C6 Ta5 Zr1 (C2/m) | DFT (r2SCAN) | density ρ: 12.99 g/cm³ | E<sub>compound</sub> − E<sub>competing</sub> phases: 1 meV atom⁻¹ | cohesion energy: 8.35 eV per atom | DOS at E<sub>F</sub>: 0.30 per eV per atom
Au8 Pd1 S16 Sc7 (C2/m) | r2SCANh | density ρ: 5.80 g/cm³ | E<sub>compound</sub> − E<sub>competing</sub> phases: 47 meV atom⁻¹
Sc5Hf5Ge6 (Amm2) | r2SCAN+rVV10 | density ρ: 8.31 g/cm³ | E<sub>compound</sub> − E<sub>competing</sub> phases: 33 meV atom⁻¹ | cohesion energy: 5.75 eV per atom | DOS at E<sub>F</sub>: 0.70 per eV per atom
Pd6Au2Al (P42/mnm) | DFT (r2SCAN) | density ρ: 12.75 g/cm³ | E<sub>compound</sub> − E<sub>competing</sub> phases: 32 meV atom⁻¹ | cohesion energy: 4.21 eV per atom | DOS at E<sub>F</sub>: 0.46 per eV per atom
Bi15 Nb16 O64 Y1 (P1) | DFT (r2SCAN) | density ρ: 7.26 g/cm³ | E<sub>compound</sub> − E<sub>competing</sub> phases: 12 meV atom⁻¹ | cohesion energy: 5.73 eV per atom
In1 O64 Sc31 Sr16 (Cm) | DFT (r2SCAN) | density ρ: 4.63 g/cm³ | E<sub>compound</sub> − E<sub>competing</sub> phases: 33 meV atom⁻¹ | cohesion energy: 6.59 eV per atom
NbBe8Sn7As16 (I-4) | r2SCANh | density ρ: 5.18 g/cm³ | E<sub>compound</sub> − E<sub>competing</sub> phases: 67 meV atom⁻¹
Cu2 Te3 Ti1 (C2/m) | r2SCAN+rVV10 | density ρ: 6.67 g/cm³ | E<sub>compound</sub> − E<sub>competing</sub> phases: -30 meV atom⁻¹ | cohesion energy: 3.93 eV per atom | DOS at E<sub>F</sub>: 0.05 per eV per atom
Ge3 Y5 (P6<sub>3</sub>/mcm) | r2SCAN+rVV10 | density ρ: 5.52 g/cm³ | E<sub>compound</sub> − E<sub>competing</sub> phases: -45 meV atom⁻¹ | cohesion energy: 5.19 eV per atom | DOS at E<sub>F</sub>: 0.49 per eV per atom; vs measured: density = 5.4 g/cm³ (hexagonal)
Cu15CdGa4 (P4/mmm) | DFT (r2SCAN) | density ρ: 8.99 g/cm³ | E<sub>compound</sub> − E<sub>competing</sub> phases: 27 meV atom⁻¹ | cohesion energy: 3.60 eV per atom | DOS at E<sub>F</sub>: 0.29 per eV per atom
Nd1 Sb3 Se6 (P2<sub>1</sub>/m) | r2SCAN+rVV10 | density ρ: 5.75 g/cm³ | E<sub>compound</sub> − E<sub>competing</sub> phases: 6 meV atom⁻¹
Cs2 Ge1 Se3 (C2/m) | DFT (r2SCAN) | density ρ: 4.11 g/cm³ | E<sub>compound</sub> − E<sub>competing</sub> phases: -32 meV atom⁻¹ | cohesion energy: 3.21 eV per atom; vs measured: Cs2 Ge1 Se3 (monoclinic): density = 4.248 g/cm³ (X-ray density)
Al1 C1 Ta3 (Cmcm) | revTPSS | density ρ: 13.22 g/cm³ | DOS at E<sub>F</sub>: 0.38 per eV per atom
Pd3 Se4 (R-3m) | r2SCAN+rVV10 | density ρ: 7.72 g/cm³ | E<sub>compound</sub> − E<sub>competing</sub> phases: 68 meV atom⁻¹ | cohesion energy: 3.72 eV per atom | DOS at E<sub>F</sub>: 0.36 per eV per atom
Si2 Ti1 (P6<sub>4</sub>22) | DFT (r2SCAN) | density ρ: 4.12 g/cm³ | E<sub>compound</sub> − E<sub>competing</sub> phases: 38 meV atom⁻¹ | cohesion energy: 5.18 eV per atom | DOS at E<sub>F</sub>: 0.39 per eV per atom; vs measured: Si2 Ti1 (orthorhombic, Fddd): density = 4 g/cm³
Tb1 Te4 Tl1 (P4/nbm) | DFT (r2SCAN) | density ρ: 7.14 g/cm³ | E<sub>compound</sub> − E<sub>competing</sub> phases: 11 meV atom⁻¹